trigonal Tl₂TiF₆ [P-3m1], p-type conduction by HSE06+SOC => Seebeck coefficient at 900 K (doping 1e+18 per cm³) 834 μV/K, Seebeck coefficient at 900 K (doping 1e+19 per cm³) 636 μV/K, Seebeck coefficient at 900 K (doping 1e+20 per cm³) 438 μV/K, Seebeck coefficient at 900 K (doping 1e+21 per cm³) 245 μV/K